DFT results

- gas-phase dissociation Mo(CO)(PH3)⁻ (rearranged) → Mo(PH3)⁻ + CO: ωB97M-V//ωB97X-D3(BJ) (remark: not checked against measurements) dissociation energy at 0 K 3.03 eV
- amorphous Al2O3 with 7.2 OH/nm², reaction [C6H5N]H* + Ru(EtCp)2 → [C6H5N]Ru(EtCp)* + EtCpH (Ru(EtCp)2 = bis(ethylcyclopentadienyl)ruthenium) at a full inhibitor layer of aniline (bound by aniline + OH* → C6H6N* + H2O; 4.5 per nm²), less one molecule per cell,, at a gas pressure of 10 Pa, in a 1.11 nm² simulation cell: transition-state theory on ωB97M-V//r2SCAN+rVV10 (remark: not checked against measurements; a higher saddle may lie on the way; one patch of a glass that a learned potential made; the slab has a lower form; with estimated vibrations) log10 of the reverse rate constant in s⁻¹ (250 °C) 3.4, log10 of the reaction probability per collision (250 °C) -38.1